- Bi3 Ga1 S6 in Cmc2_1, no. 36, (110) facet, outermost layer S, subsurface Bi: r2SCAN+rVV10 surface energy γ 0.41 J/m^2
- K3SbSe3 in P213, (210) surface, ending in Sb over K and Se: r2SCAN+rVV10 surface energy γ 0.41 J/m^2
- mullite-type Bi2Al4O9, (100) facet, outermost layer Bi, subsurface AlO2: r2SCAN surface energy γ 1.20 J/m^2
- Ca3Au3In in Pnma, (001) surface, ending in CaAu over Au: r2SCAN surface energy γ 0.85 J/m^2
- Co3 W1 in Pmmn, no. 59, (100) facet, outermost layer Co3 W1, subsurface Co3 W1: r2SCAN surface energy γ 2.74 J/m^2
- C4H4CdN4O6 in P21/c, (100) surface, ending in half a plane of O over N, O, O, O, H, H, half a plane of O and H: r2SCAN+rVV10 surface energy γ 0.19 J/m^2
- ReB2-type WB2 in P6_3/mmc, no. 194, (10-10) facet, outermost layer WB2, subsurface WB2: r2SCAN surface energy γ 3.32 J/m^2
- Ni7 Pt1 Si8 in P-1, no. 2, (010) facet, outermost layer Ni, subsurface Si, Ni and Si: r2SCAN surface energy γ 1.84 J/m^2
- pyrite-type RuS2, (111) facet, outermost layer 3 S, subsurface S: r2SCAN surface energy γ 1.80 J/m^2
- Br2 Cr1 in C2/m, no. 12, (20-1) facet, outermost layer Br, subsurface Cr: r2SCAN+U+rVV10 surface energy γ 0.20 J/m^2
- In1 S3 Si1 in P-31m, no. 162, (2-1-15) facet, outermost layer S (out of In2S6), subsurface 3 S (out of In2S6), Si, In2S3 (out of In2S6), Si, Si, In2S5 (out of In2S6) and Si: r2SCAN+rVV10 surface energy γ 0.45 J/m^2
- Mg1 Rh4 in I4/m, no. 87, (101) facet, outermost layer half a layer of Mg, subsurface Rh: r2SCAN surface energy γ 2.20 J/m^2